Calculated properties

1. SnZrHf2O8 in No. 121: SevenNet-0 (machine-learned potential) (remark: doubtful: the cell and its end members may not have kept one structure) mixing energy relative to HfZrO4 and HfSnO4 in the P-4m2 structure -12.70 meV/atom